DFT results

Compound  Symmetry  System  Theory  Remark  Result
pristine α-Al$_2$O$_3$(0001)  -  C atom (bonded to H, 2 C and Pt; one of 3 alike) of intact adsorbed Pt(MeCp)Me3, θ = 0.73 nm⁻²  r2SCAN+rVV10  -  C-H bond distance 1.08 angstrom; shortest C–C bond length 1.40 angstrom; longest C–C bond length 1.44 angstrom; C-Pt bond distance 2.34 angstrom; height along the surface normal, measured from the adsorbate-free slab's topmost heavy atom 2.8 angstrom
the gas-phase dissociative electron attachment e⁻ + Bi(OH)3 → Bi(OH)2⁻ + OH  -  -  CCSD(T)//ωB97X-D3(BJ)  not checked against measurements  thermochemical threshold E$_{th}$(0 K) 2.05 eV
Ti at the fcc Al Σ5 (310)[001] symmetric tilt GB  -  areal solute density 1/1.01 nm⁻²  r²SCAN  only its sign was checked against measurements; may depend on the cell's size  Rice-Wang change in work of separation per solute atom, solute at its most stable site on either fracture surface (negative if embrittling) -0.08 eV; solute-induced change in work of separation, with the solute at its most stable site on either fracture surface -0.01 J/m2
wurtzite beryllium monoxide  -  point defect v$_\text{O}$, most favourable atomic arrangement for each defect charge  HSE  not checked against measurements  lowest principal elastic dipole moment at charge 0 (positive sign: defect expands the lattice) -3.0 eV; P$_2$ (q = 0), elastic dipole tensor eigenvalue with P$_1$ ≤ P$_2$ ≤ P$_3$ (positive for expansion) -2.6 eV; largest eigenvalue of the defect force-dipole tensor at charge 0 (positive when the defect expands the lattice) -2.6 eV
amorphous In-Zn-O with In:Zn = 1:5  -  O atom (bonded to 4 Zn; 3.50 Å from the defect) at an O vacancy (charge 0; the missing O was bonded to 1 In and 3 Zn; nearest metals Zn at 1.6 Å, Zn at 1.7 Å, In at 2.2 Å, Zn at 2.6 Å and Zn at 3.1 Å)  HSE06 on r2SCAN geometries  such values missed their lab check; a learned potential made the glass  ¹⁷O C_Q -2.70 MHz
uncovered (111) face of copper  -  surface Cu atom (bonded to 9 Cu, and to N of the adsorbate; 0.1 Å above the adsorbate-free surface's top heavy atom; one of 3 alike) beside adsorbed atomic N, θ = 1.14 nm⁻²  r2SCAN on r2SCAN+rVV10 geometries  -  ground-state Bader charge of Cu 0.22 e; Bader charge of Cu with the core hole (hole charge included) 0.67 e
Ta$_2$AlC  P6$_3$/mmc  point defect Co$_\text{Ta}$  optB86b-vdW on r2SCAN geometries  -  Co magnetic moment 0.59 Bohr magnetons
gaseous NbO2Cl  -  name: chlorodioxoniobium  binary-encounter-Bethe (BEB) theory on Hartree-Fock orbitals with an ωB97M-V threshold  not checked against measurements; Hartree-Fock's electronic state may differ from DFT's  electron-impact total ionization cross section (TICS) at 12 eV 0.148 Å²; electron-impact total ionization cross section (TICS) at 15 eV 0.965 Å²; electron-impact total ionization cross section (TICS) at 20 eV 3.16 Å²; electron-impact total ionization cross section (TICS) at 30 eV 6.16 Å²; electron-impact total ionization cross section (TICS) at 50 eV 8.80 Å²; electron-impact total ionization cross section (TICS) at 70 eV 9.61 Å²
hexagonal lanthanum sesquioxide  -  point defect Zn$_\text{La}$, net spin moment: 0 μB for charge -1, 1 μB for charge -2  HISS  one charge is never the lowest (negative U); one vibration describes it poorly; such values missed their lab check  Huang–Rhys S of the final charge state -1 after a vertical transition at the geometry of charge state -2 54; effective vibrational energy ħΩ of the charge -1 state along the -1/-2 configuration coordinate 29 meV; effective vibrational energy ħΩ of the charge -2 state along the -1/-2 configuration coordinate 19 meV
free-standing (011) slab of polar orthorhombic (Pca21) Hf$_{0.5}$Zr$_{0.5}$O$_2$ with 8 cation layers  -  polar axis: c, ordering: alternate Hf and Zr planes, adsorbate loading per face: 3 HF per 37 Å²  r2SCAN+rVV10  not checked against measurements  mean bond length of F bound to 1 cation (at the polarization's positive face) 2.01 Å; mean Bader charge of F bound to 1 cation (at the polarization's positive face) -0.75 e; mean bond length of fluorine with 2 cation neighbours on the positively polarised face 2.17 angstrom; avg. Bader charge of F (CN = 2, +P surface) -0.80 e; mean bond length of oxygen with 3 cation neighbours on the positively polarised face 2.08 angstrom; avg. Bader charge of O (CN = 3, +P surface) -1.30 e
a-SiO$_2$ with a surface OH coverage of 4.1 per nm²  -  Mo(CO)6 adsorbed on a full inhibitor layer of methanesulfonic acid (bound by MeSO3H + OH* → CH3SO3* + H2O; 3.4 per nm²), A = 1.45 nm² per cell  optB88-vdW//r2SCAN+rVV10  not checked against measurements; one patch of a glass that a learned potential made; the slab has a lower form  E$_{ads}$ of the molecule (negative = bound) -0.78 eV
ZrO$_2$:(Sc,F) in the polar Pca2₁ phase, 6.25% cation-site Sc and 3.12% anion-site F  -  zero stress, one Zr$_{30}$Sc$_2$O$_{62}$F$_2$ SQS supercell, coherent switching path through the t-phase  r²SCAN  not checked against measurements  transition-state energy for polarization switching, relative to the initial polar state 46.2 meV per formula unit; energy of the switched state relative to the initial state, with the dopant sites unchanged 7.1 meV per formula unit; half the switched polarization along c 49.0 μC/cm2
a-In–Ga–Zn–O with cation ratio In:Ga:Zn = 2:2:1  -  Zn atom (bonded to 4 O at 1.89 to 2.15 Å), no defects, quench #5  HSE06 on r2SCAN geometries  such values missed their lab check; a learned potential made the glass; the sign means little, as η is near 1  zinc-67 quadrupolar coupling C_Q 20.8 MHz
reaction Mo((CH3)3CNH)(NH2)* → Mo((CH3)3CNH2)(NH)* on Mo/N-terminated β-Mo2N(001)  -  -  optB88-vdW//rev-vdW-DF2  this method puts whole depositions too far uphill; the program warned about an electronic state  reaction energy E$_{rxn}$, non-interacting separate adsorbates 1.03 eV
4H-carborundum  -  point defect Hg$_\text{Si}$, Si(h) site, total magnetization 2 μ_B (q = 0) and 1 μ_B (q = -1)  r²SCAN  -  mass-weighted displacement ΔQ between charge states 0 and -1 1.03 amu^½ Å; maximum displacement of any atom between the q = 0 and q = -1 geometries 0.06 angstrom
monoclinic hafnium(IV) oxide  -  point defect W$_\text{Hf}$, charge +1, spin 1/2, about C1 symmetry, nucleus: Hf with 7 O at 2.03 to 2.23 Å, 3.92 Å from the atom with the most spin  HSE  hardly checked against measurements for such a metal; the isotropic part lacks core polarization  isotropic component of the ¹⁷⁷Hf hyperfine tensor 5.49 MHz; ¹⁷⁷Hf anisotropic hyperfine parameter b (A∥ = a + 2b) 0.35 MHz
amorphous In-Zn oxide (In:Zn = 1:3)  -  O atom (bonded to 4 Zn; 3.28 Å from the defect) at an O vacancy (charge +2; the missing O was bonded to 4 Zn; nearest metals Zn at 2.4 Å, Zn at 2.5 Å, Zn at 2.6 Å, Zn at 2.6 Å and Zn at 3.3 Å)  r²SCAN  such values missed their lab check; a learned potential made the glass; includes a lasting rearrangement of the glass  ¹⁷O C_Q 2.24 MHz; quadrupolar asymmetry parameter η$_Q$ 0.76
gas-phase reaction SiH3I → SiHI + H2  -  -  RPBE//PBE0-D3(BJ)  not checked against measurements  ΔH$_r$(T = 298 K) 162.6 kJ/mol
β-trisilicon tetranitride  -  point defect C$_\text{i}$, charge +4, Cs symmetry, local vibrational mode: the 2nd highest of 2  r²SCAN  -  harmonic vibrational frequency shift on substituting ¹³C for the defect's ¹²C -37.2 1/cm
NaCl-type indium(II) telluride  -  -  RPBE + Boltzmann transport with electron-phonon scattering  the same calculation in r2SCAN missed its lab check; without dispersion, so weakly bound layers or chains may lie too far apart; the phonons aren't converged  phonon-limited electrical resistivity at 295 K 38.1 μΩ·cm; electron mean free path λ at 295 K, from the ρλ product and the phonon-limited resistivity 3.31 nm
gaseous RhS⁻  -  triplet, anion of: rhodium monosulfide  ωB97X-D3(BJ)  -  zero-point energy E$_{ZP}$ 0.027 eV; ω$_e$ 436 1/cm
HfCl$_4$ + bare diamond(100)-(2×1) symmetric-dimer system  -  intact molecule, surface coverage 0.99 nm^-2  RPA+rSE@PBEsol//r2SCAN+rVV10  not checked against measurements  energy of adsorption, negative when adsorption is favorable -1.48 eV
cleavage of the TiF$_3$–OH bond in gas-phase TiF$_3$(OH)  -  -  PBE0-D3(BJ)//ωB97X-D3(BJ)  not checked against measurements  bond dissociation energy at 0 K 4.45 eV
HNMe2 adsorbed on Ge(100)-(2×1), with one Cl on each dimer atom  -  intact molecule, surface coverage 0.78 nm^-2  r2SCAN+rVV10  -  deformation energy of the surface 1.42 eV; distortion energy of the adsorbate, E$_{dist}$,ads 0.10 eV; interaction energy of the strained adsorbate and surface in the distortion/interaction analysis -2.08 eV; non-local van der Waals contribution to the adsorption energy -0.39 eV
interstitial O at the Σ7 (321)[-111] symmetric tilt grain boundary in CsCl-type RuAl  -  areal solute density 1/1.00 nm⁻²  GGA-PBEsol  not checked against measurements  Rice-Wang strengthening energy per solute atom (positive = strengthening, negative = embrittling), solute left at its as-cleaved site -1.21 eV
Mo$_3$Al  Pm$\bar{3}$n  randomly distributed Al vacancies, c = 6.2/100 per lattice site, or 25% relative to Al sites only  r2SCAN on PBEsol geometries  -  approximate relative contribution of aluminum to the PDOS at E$_F$ 0.0 %; approximate relative contribution of molybdenum to the PDOS at E$_F$ 100 %
the gas-phase reaction HfCl2(OH)2 → HfCl2(OH) + OH  -  -  PBE0-D3(BJ)  -  r(Hf-O), leaving ligand, reactant geometry 1.886 angstrom; cumulative Wiberg-Mayer bond order of the leaving ligand to the remaining fragment 1.09; reciprocal of the compliance constant of the bond that breaks 326 N/m; Bader fragment charge of the leaving ligand before dissociation -0.64 e; bond snapping energy (electronic, unrelaxed fragments) 572 kJ/mol
ditantalum carbide  P$\bar{3}$m1  molybdenum diffusion by exchange with a vacancy, on the Ta sublattice, in a pair with one Ta vacancy  RPBE on r2SCAN geometries  not checked against measurements; activation energies built on it missed their lab check  migration energy in the (001) plane 3.13 eV; upper bound on the 3D migration barrier 5.64 eV; highest transition-state energy among the impurity hops, referenced to the ground-state impurity–vacancy complex 3.13 eV
m-ZrO$_2$($\bar{1}$11) hydroxylated with 4.5 bridging OH nm⁻²  -  tetrakis(dimethylamido)hafnium adsorbed on a full inhibitor layer of aniline (bound by aniline + OH* → C6H6N* + H2O; 2.3 per nm²), supercell area 1.33 nm², p$_{gas}$ = 10 Pa  transition-state theory on rev-vdW-DF2//r2SCAN+rVV10  not checked against measurements; it binds more strongly between the inhibitors; rates may be too high at low temperature; with estimated vibrations  log10 of the equilibrium fractional coverage of the molecular (non-dissociated) precursor state at 250 °C, ignoring its reactions -8.1
elementary step NH$_2$* → NH* + H* on the Si-terminated (011) surface of IrSi (axes b < a < c)  -  -  harmonic transition-state theory on rev-vdW-DF2  this method missed its lab check on barriers  log10 of the forward rate constant in s⁻¹ at 200 °C -3.2; log10 of the forward rate constant in s⁻¹ at 300 °C -0.6; log10 of the forward rate constant in s⁻¹ at 400 °C 1.3; log10 of the reverse rate coefficient in s⁻¹ per surface site at 300 °C, for unit coverages of the reacting species 8.7
cyclo-CH$_2$CH$_2$CH$_2$CH$_2$CH$_2$CH$_2$CHCH adsorbed on the Al/Ir-terminated IrAl(110) surface  -  -  rev-vdW-DF2  -  shortest C–Ir bond length between adsorbate and surface 2.23 angstrom; maximum C–C bond distance in the adsorbate 1.54 angstrom
reaction acac* → CH3C(O)CHC(CH2)O* + H* on Si-terminated NiSi2(111)  -  acac: acetylacetonate  rev-vdW-DF2  this method missed its lab check  activation energy (E$_a$) relative to the adsorbed reactant state 0.56 eV